Crystal  Space group  System  Theory  Remark  Result  measured
Mo3Ge2Si4  C2/m  -  PBE  -  volume 14.2 Å^3/atom  -
C1 Ge1 Si2  Pmc21, orthorhombic  neutral missing Si atom (site 2 of 2), 32-atom cell  PBE  -  largest displacement of a host atom 1.070 Å  -
cadmium zinc telluride (Cd2ZnTe3)  Imm2, orthorhombic  (010) slab, 13.5 Å film  RPBE  -  electron affinity 3.77 eV  -
niobium tungsten vanadium oxide (Nb2WVO8)  P2/m, monoclinic  F replacing O (next to 1 Nb and 2 V), 12.5% F  LDA  -  unit cell dimension a 4.882 Å; unit-cell parameter b 2.751 Å; unit cell dimension c 9.718 Å; avg. dopant–NN distance (3 neighbors) 2.102 Å; relative change in mean atomic volume 1.002 %  -
bismuth telluride (Bi2Te3)  R-3m, rhombohedral  atomically thin sheet, 1 layer  HSE06@PBE  -  ionization potential (IP) 5.61 eV  Bi2Te3 (R-3m): ionisation energy 5.3 eV (photoemission threshold)
intermetallic WMo  Cmmm, orthorhombic  -  PBEsol  -  unit cell dimension a 3.146 Å; unit-cell parameter b 4.459 Å; unit cell dimension c 4.433 Å; ρ 14.95 g/cm3; average nearest-neighbor distance 2.718 Å; shortest interatomic distance d_min 2.718 Å  -
tin dioxide (SnO2)  P3221, trigonal  (0001) slab, 8.3 Å film  PBE  -  ionization potential (IP) 7.15 eV  SnO2 (P42/mnm): ionisation energy 7.9 eV
dhcp aluminum  -  neutral N in an interstitial position, 48-atom cell  r²SCAN  -  DOS within ~0.4 eV of EF 0.335 states/eV per atom  -
zirconium ditelluride (ZrTe2)  P-3m1, trigonal  under -0.75% of biaxial strain in the (0001) plane  PBE+D3(BJ)  -  DOS within ~0.4 eV of EF 0.363 states/eV per atom  -
ditantalum silicide (Ta2Si)  I4/mcm, tetragonal  (101) slab, 9.8 Å film  SevenNet-0 (machine-learned potential)  -  surface energy 2.43 J m⁻²  -
Co3 Ge1 Si2 Ti3  P-6, hexagonal  Ga replacing Si (next to 3 Co and 6 Ti), 1 in 6  PBEsol  -  unit cell dimension a 6.042 Å; unit cell dimension c 3.666 Å; avg. dopant–NN distance (9 neighbors) 2.511 Å; relative change in mean atomic volume 0.717 %  -
intermetallic LiNiAl2 (110)  Fm-3m, cubic  4.2 Å film  PET-OMat-S (machine-learned potential)  -  surface energy 1.10 J m⁻²  -
Ga4 In1 P1 Sb4  Cm, monoclinic  -  PBEsol  doubtful  Debye characteristic temperature from elastic data 258.8 K  -
diamond cubic Si  Fd-3m  -  PW91  -  longitudinal wave velocity of the polycrystalline aggregate 8.704 km/s; S-wave velocity of the polycrystalline material 5.247 km/s; Debye characteristic temperature from elastic data 631.5 K  longitudinal speed of sound 8.95 km/s (298 K, isotropic average from elastic moduli), transverse speed of sound 5.84 km/s, Debye temperature 649 K (0 K, from elastic constants)
Ge1 Pt2 Si1  Pmn21, orthorhombic  Ga replacing Ge, 25% Ga  r²SCAN  -  DOS within ~0.4 eV of EF 0.224 states/eV per atom  -
hafnium iron lead germanide (Hf3Fe3Pb2Ge)  P-6, hexagonal  -  PBE  doubtful  DOS within ~0.4 eV of EF 0.645 states/eV per atom; spin polarisation near the Fermi level -34.90 %  -
titanium vanadium silicide (TiVSi2)  Pmmm, orthorhombic  W replacing vanadium, 25% W  PBEsol  -  DOS within ~0.4 eV of EF 0.661 states/eV per atom  -
molybdenum indium arsenide (Mo6InAs)  Pm-3, cubic  Hg replacing In, 1 in 4  LDA  -  DOS within ~0.4 eV of EF 0.517 states/eV per atom  -
platinum (Pt)  Fm-3m, cubic  (110) slab, 20.8 Å film  PBEsol  -  average nearest-neighbor distance 2.720 Å; film thickness t from the outermost nuclear positions 19.12 Å; shortest interatomic distance d_min 2.667 Å  -
intermetallic NbPt2 (010)  Immm, orthorhombic  7.9 Å film  PBEsol  -  surface energy 3.00 J m⁻²  -
Ag5Hg  P3m1  -  PBE  -  unit cell dimension a 3.016 Å; unit cell dimension c 28.61 Å  -
Zn5S4Se  Cm  -  PBE  -  unit cell dimension a 6.732 Å; unit-cell parameter b 3.887 Å; unit cell dimension c 16.06 Å  -
intermetallic PtNiCu2 (110)  Pmm2, orthorhombic  6.3 Å film  PBEsol  -  DOS within ~0.2 eV of EF 1.339 states/eV per atom  -
Ge1 S2 Si1 Zr2  P-4m2, tetragonal  neutral Ge interstitial, 24-atom cell  WC  -  calculated HOMO-LUMO energy gap ΔEHL 0.000 eV  -